CHGNet 0.3.0 (machine-learned potential) run on Fe8Pt6CoPd in P-1, at 15 GPa finished: volume = 12.1 Å³ per atom